First-principles data

Calculations on an O atom (bonded to 2 In, 1 Ga and 1 Zn; to 1 In, 1 Ga and 2 Zn without the defect; 1.80 Å from the defect) at an O vacancy (charge 0; the missing O was bonded to 3 In and 1 Ga; nearest metals In at 2.0 Å, Ga at 2.0 Å, In at 2.2 Å, In at 2.5 Å and Zn at 3.5 Å) in InGaZnO₄ (amorphous, low density, 4.75 g/cm³) with r2SCAN (remark: not checked against measurements; a learned potential made the glass; with the core hole its sign may differ) yield an initial-state contribution to the O 1s binding energy shift from the average over O atoms in the defect-free film of 0.11 eV and a ΔE_B(O 1s, initial state) with respect to the same site in the defect-free cell of -0.13 eV.